Simulation summary

Compound & Case & Theory & Remark & Result \\
\hline
Sc-substituted wurtzite AlN (8.33% cation-site substitution) & (0001) growth plane, +1% biaxial strain, disorder represented by a single quasi-random Al$_{44}$Sc$_4$N$_{48}$ supercell & r²SCAN+rVV10 & not checked against measurements & basal-plane static dielectric constant at fixed strain 8.34; static dielectric constant along c at fixed strain 10.29 \\
wurtzite GaN co-doped with Mg (8.33% of cation sites) and Sn (8.33% of cation sites) & fully relaxed, single Ga$_{40}$Mg$_4$Sn$_4$N$_{48}$ SQS & PBEsol & not checked against measurements & basal-plane static dielectric constant at fixed strain 10.58; static dielectric constant along c at fixed strain 11.95 \\
wurtzite GaN co-doped with Mg (16.7% of cation sites) and Si (16.7% of cation sites) & (0001) growth plane, -2% biaxial strain, disorder represented by a single quasi-random Ga$_{32}$Mg$_8$Si$_8$N$_{48}$ supercell & r²SCAN & not checked against measurements & basal-plane static dielectric constant at fixed strain 8.99; static dielectric constant along c at fixed strain 10.34 \\
wurtzite AlN with B on 16.7% of the cation sites & (0001) film at -2% biaxial strain, one quasi-random Al40B8N48 cell & PBEsol & not checked against measurements & basal-plane static dielectric constant at fixed strain 8.50; static dielectric constant along c at fixed strain 10.61 \\
wurtzite GaN co-doped with Mg (12.5% of cation sites) and Si (12.5% of cation sites) & fully relaxed, single Ga$_{36}$Mg$_6$Si$_6$N$_{48}$ SQS & PBEsol & not checked against measurements & basal-plane static dielectric constant at fixed strain 10.18; static dielectric constant along c at fixed strain 11.23 \\
wurtzite GaN with Zn on 25% of the cation sites and Ti on 25% of the cation sites & stress-free, one quasi-random Ga24Zn12Ti12N48 cell & r²SCAN+rVV10 & not checked against measurements & basal-plane static dielectric constant at fixed strain 12.02; static dielectric constant along c at fixed strain 13.78 \\
wurtzite AlN with Sr on 8.33% of the cation sites and Zr on 8.33% of the cation sites & stress-free, one quasi-random Al40Sr4Zr4N48 cell & r²SCAN+rVV10 & - & basal-plane static dielectric constant at fixed strain 9.40; static dielectric constant along c at fixed strain 11.77 \\
wurtzite GaN co-doped with Be (4.17% of cation sites) and Ti (4.17% of cation sites) & fully relaxed, single Ga$_{44}$Be$_2$Ti$_2$N$_{48}$ SQS & r²SCAN+rVV10 & not checked against measurements & basal-plane static dielectric constant at fixed strain 9.94; static dielectric constant along c at fixed strain 11.16 \\
wurtzite GaN co-doped with Mg (16.7% of cation sites) and Hf (16.7% of cation sites) & (0001) growth plane, -2% biaxial strain, disorder represented by a single quasi-random Ga$_{32}$Mg$_8$Hf$_8$N$_{48}$ supercell & PBEsol & not checked against measurements & basal-plane static dielectric constant at fixed strain 10.46; static dielectric constant along c at fixed strain 12.16 \\
Be-substituted wurtzite Zn$_{0.67}$Mg$_{0.33}$O (16.7% cation-site substitution) & fully relaxed, single Zn$_{24}$Mg$_{16}$Be$_8$O$_{48}$ SQS & r²SCAN+rVV10 & not checked against measurements & basal-plane static dielectric constant at fixed strain 7.47; static dielectric constant along c at fixed strain 8.53 \\
wurtzite Al$_{0.75}$Sc$_{0.25}$N with Be on 18.8% of the cation sites and compensating vacancies on 6.25% of the N sites & fully relaxed, single Al$_{27}$Sc$_{12}$Be$_9$N$_{45}$ SQS & r²SCAN & - & basal-plane static dielectric constant at fixed strain 9.35; static dielectric constant along c at fixed strain 14.26 \\
wurtzite AlN co-doped with Ca (16.7% of cation sites) and Ta (8.33% of cation sites) & fully relaxed, single Al$_{36}$Ca$_8$Ta$_4$N$_{48}$ SQS & HSE06 & - & basal-plane static dielectric constant at fixed strain 9.28; static dielectric constant along c at fixed strain 11.07 \\
Y-substituted wurtzite Al$_{0.67}$Sc$_{0.33}$N (2.08% cation-site substitution) & fully relaxed, single Al$_{31}$Sc$_{16}$YN$_{48}$ SQS & LDA & - & basal-plane static dielectric constant at fixed strain 9.96; static dielectric constant along c at fixed strain 13.99 \\
wurtzite AlN co-doped with Mg (16.7% of cation sites) and Hf (16.7% of cation sites) & (0001) growth plane, -3% biaxial strain, disorder represented by a single quasi-random Al$_{32}$Mg$_8$Hf$_8$N$_{48}$ supercell & r²SCAN & not checked against measurements & basal-plane static dielectric constant at fixed strain 8.70; static dielectric constant along c at fixed strain 10.60 \\
AlN:P (wurtzite, 8.33% of anion sites substituted) & unstrained Al$_{48}$P$_4$N$_{44}$ supercell & LDA & - & basal-plane static dielectric constant at fixed strain 8.82; static dielectric constant along c at fixed strain 11.19 \\
wurtzite AlN with Zr on 6.25% of the cation sites and compensating vacancies on 2.08% of the cation sites & (0001) film at -3% biaxial strain, one quasi-random Al44Zr3N48 cell & PBEsol & not checked against measurements & basal-plane static dielectric constant at fixed strain 8.59; static dielectric constant along c at fixed strain 11.62 \\
hexagonal wurtzite Zn$_{0.67}$Mg$_{0.33}$O with 2.08% oxygen deficiency in the form of uncompensated vacancies & fully relaxed, single Zn$_{32}$Mg$_{16}$O$_{47}$ SQS & PBEsol & not checked against measurements & basal-plane static dielectric constant at fixed strain 8.35; static dielectric constant along c at fixed strain 9.32 \\
B-substituted wurtzite Al$_{0.75}$Sc$_{0.25}$N (8.33% cation-site substitution) & (0001) growth plane, -3% biaxial strain, disorder represented by a single quasi-random Al$_{32}$Sc$_{12}$B$_4$N$_{48}$ supercell & PBEsol & not checked against measurements & basal-plane static dielectric constant at fixed strain 10.80; static dielectric constant along c at fixed strain 11.86 \\
Gd-substituted wurtzite AlN (33.3% cation-site substitution) & (0001) growth plane, 0% biaxial strain, disorder represented by a single quasi-random Al$_{32}$Gd$_{16}$N$_{48}$ supercell & PBEsol & not checked against measurements & basal-plane static dielectric constant at fixed strain 11.36; static dielectric constant along c at fixed strain 14.49 \\
wurtzite AlN co-doped with Li (12.5% of cation sites) and Hf (25% of cation sites) & fully relaxed, single Al$_{30}$Hf$_{12}$Li$_6$N$_{48}$ SQS & LDA & - & basal-plane static dielectric constant at fixed strain 9.73; static dielectric constant along c at fixed strain 18.06 \\
Gd-substituted wurtzite GaN (8.33% cation-site substitution) & (0001) growth plane, 0% biaxial strain, disorder represented by a single quasi-random Ga$_{44}$Gd$_4$N$_{48}$ supercell & r²SCAN+rVV10 & not checked against measurements & basal-plane static dielectric constant at fixed strain 10.22; static dielectric constant along c at fixed strain 11.61 \\
Mg-substituted wurtzite BeO (25% cation-site substitution) & fully relaxed, single Be$_{36}$Mg$_{12}$O$_{48}$ SQS & HSE06 & not checked against measurements & basal-plane static dielectric constant at fixed strain 7.58; static dielectric constant along c at fixed strain 9.60; high-frequency dielectric constant perpendicular to the c axis 2.89; electronic dielectric constant along [0001] 2.94 \\
Sc-substituted wurtzite AlN (50% cation-site substitution) & (0001) growth plane, +1% biaxial strain, disorder represented by a single quasi-random Al$_{24}$Sc$_{24}$N$_{48}$ supercell & r²SCAN+rVV10 & not checked against measurements & basal-plane static dielectric constant at fixed strain 10.43; static dielectric constant along c at fixed strain 21.55 \\
wurtzite AlN co-doped with Be (4.17% of cation sites) and Ge (4.17% of cation sites) & fully relaxed, single Al$_{44}$Be$_2$Ge$_2$N$_{48}$ SQS & HSE06 & - & basal-plane static dielectric constant at fixed strain 7.94; static dielectric constant along c at fixed strain 9.34 \\